Computed values

Compound  Case  Theory  Remark  Result
formation of SiH* and hfac* from SiHOC(CF$_{3}$)(CHC(CF$_{3}$)(O))* on the (111) facet of Ir  hfac: hexafluoroacetylacetonate  harmonic transition-state theory on rev-vdW-DF2  this method missed its lab check on barriers  log10 of the forward rate constant in s⁻¹ (200 °C) 6.8; log10 of the forward rate constant in s⁻¹ (300 °C) 8.0; log10 of the forward rate constant in s⁻¹ (400 °C) 8.9; log10 of the backward rate constant in s⁻¹ (300 °C, per site at unit coverages) 10.0
Al(CH$_{3}$)$_{2}$Br(a) → Al(CH$_{3}$)Br(a) + CH$_{3}$(a) on the molybdenum (321) surface  -  harmonic transition-state theory on RPBE//rev-vdW-DF2  the saddle is mainly another motion than the bond's breaking; further bonds break past the saddle  log10 of the forward rate constant in s⁻¹ (200 °C) 13.0; log10 of the forward rate constant in s⁻¹ (300 °C) 13.1; log10 of the forward rate constant in s⁻¹ (400 °C) 13.1; log10 of the backward rate constant in s⁻¹ (300 °C, per site at unit coverages) 7.6; log10 of the reaction probability per collision from the gas (300 °C) 0.0
reaction Ru(dmbd)* + O* → Ru(CH3C(CH2)C(CH2)CH2)* + OH* on Ru(10-15)  dmbd: 2,3-dimethylbutadiene  harmonic transition-state theory on r2SCAN+rVV10//rev-vdW-DF2  the same calculation in rev-vdW-DF2 missed its lab check on barriers  log10 of the forward rate constant in s⁻¹ (200 °C, per site at unit coverages) -2.2; log10 of the forward rate constant in s⁻¹ (300 °C, per site at unit coverages) 0.4; log10 of the forward rate constant in s⁻¹ (400 °C, per site at unit coverages) 2.2; log10 of the backward rate constant in s⁻¹ (300 °C, per site at unit coverages) -1.3
SiH$_{2}$Cl$_{2}$(ads) → SiHCl$_{2}$(ads) + H(ads) on TiSi$_{2}$(111) (C54 phase, Si termination, Cl precoverage 10.3 nm⁻²)  cell cross-section 1.36 nm^2  harmonic transition-state theory on rev-vdW-DF2  this method missed its lab check on clean surfaces' barriers; the surface itself rearranges; the layer rearranges into a lower form than its reference; an adsorbed state may be short-lived; the layer has a lower arrangement that the search missed; counts from the reactant's rearranged layer; the top may be too high, as its layer is in a higher form than the reactant's; may include a further rebuilding of the surface  log10 of the forward rate constant in s⁻¹ (200 °C) -3.5; log10 of the forward rate constant in s⁻¹ (300 °C) -0.8; log10 of the forward rate constant in s⁻¹ (400 °C) 1.1
F atom transfer from adsorbed RuF5 to the Al-terminated RuAl(100) surface, leaving RuF4*  -  harmonic transition-state theory on rev-vdW-DF2  this method missed its lab check on barriers; it probably has a faster way to split  log10 of the forward rate constant in s⁻¹ (200 °C) 6.9; log10 of the forward rate constant in s⁻¹ (300 °C) 8.1; log10 of the forward rate constant in s⁻¹ (400 °C) 8.9; log10 of the backward rate constant in s⁻¹ (300 °C, per site at unit coverages) -8.5; log10 of the reaction probability per collision from the gas (300 °C) 0.0
cyclo[C(CH)CHCHCHCH]_ads → cyclo[C(C)CHCHCHCH]_ads + H_ads at the rhodium (211) surface  -  harmonic transition-state theory on RPBE//rev-vdW-DF2  -  log10 of the forward rate constant in s⁻¹ (200 °C) 11.5; log10 of the forward rate constant in s⁻¹ (300 °C) 11.8; log10 of the forward rate constant in s⁻¹ (400 °C) 12.0; log10 of the backward rate constant in s⁻¹ (300 °C, per site at unit coverages) 7.4
the reaction CO2* → CO* + O* on N-terminated ε-TaN(10-11)  -  harmonic transition-state theory on optB88-vdW//rev-vdW-DF2  the same calculation in rev-vdW-DF2 missed its lab check on barriers  log10 of the forward rate constant in s⁻¹ (200 °C) 12.3; log10 of the forward rate constant in s⁻¹ (300 °C) 12.5; log10 of the forward rate constant in s⁻¹ (400 °C) 12.6; log10 of the backward rate constant in s⁻¹ (300 °C, per site at unit coverages) 3.6; log10 of the reaction probability per collision from the gas (300 °C) 0.0
the reaction Ti(CH3CH(CH3)O)4(NH3)* → Ti(CH3CH(CH3)O)4(NH2)* + H* on N/Ti-terminated TiN(100)  -  harmonic transition-state theory on optB88-vdW//rev-vdW-DF2  the same calculation in rev-vdW-DF2 missed its lab check on barriers; the barrier may be too low, as DFT didn't follow the whole path  log10 of the forward rate constant in s⁻¹ (200 °C) -10.1; log10 of the forward rate constant in s⁻¹ (300 °C) -6.0; log10 of the forward rate constant in s⁻¹ (400 °C) -3.1; log10 of the backward rate constant in s⁻¹ (300 °C, per site at unit coverages) -8.1
*CH$_{3}$CHCH → *CH$_{2}$CHCH + *H on the Co/Si-terminated CoSi$_{2}$(110) facet  -  harmonic transition-state theory on RPBE//rev-vdW-DF2  -  log10 of the forward rate constant in s⁻¹ (200 °C) 2.1; log10 of the forward rate constant in s⁻¹ (300 °C) 3.9; log10 of the forward rate constant in s⁻¹ (400 °C) 5.2; log10 of the backward rate constant in s⁻¹ (300 °C, per site at unit coverages) 6.1
the reaction CHCHCCHO* + O* → CHCHCCO* + OH* on Cu(111)  -  harmonic transition-state theory on optB88-vdW//rev-vdW-DF2  the same calculation in rev-vdW-DF2 missed its lab check on barriers  log10 of the forward rate constant in s⁻¹ (200 °C, per site at unit coverages) -0.7; log10 of the forward rate constant in s⁻¹ (300 °C, per site at unit coverages) 1.8; log10 of the forward rate constant in s⁻¹ (400 °C, per site at unit coverages) 3.5; log10 of the backward rate constant in s⁻¹ (300 °C, per site at unit coverages) -1.3
reaction H2* → 2 H* on Si-terminated tetragonal MoSi2(112) precovered with 12.1 Si per nm²  cell cross-section 1.24 nm^2  harmonic transition-state theory on r2SCAN+rVV10//rev-vdW-DF2  the same calculation in rev-vdW-DF2 missed its lab check on clean surfaces' barriers; the surface itself rearranges; the layer rearranges into a lower form than its reference  log10 of the forward rate constant in s⁻¹ (200 °C) 5.5; log10 of the forward rate constant in s⁻¹ (300 °C) 6.2; log10 of the forward rate constant in s⁻¹ (400 °C) 6.7; log10 of the backward rate constant in s⁻¹ (300 °C, per site at unit coverages) -4.2; log10 of the reaction probability per collision from the gas (300 °C) -5.3
surface reaction CHCHCHCHC* → CHCCHCHC* + H* on the Al-terminated γ-TiAl(110) surface  -  harmonic transition-state theory on rev-vdW-DF2  this method missed its lab check on barriers; the surface itself rearranges  log10 of the forward rate constant in s⁻¹ (200 °C) -0.8; log10 of the forward rate constant in s⁻¹ (300 °C) 1.6; log10 of the forward rate constant in s⁻¹ (400 °C) 3.2; log10 of the backward rate constant in s⁻¹ (300 °C, per site at unit coverages) -1.0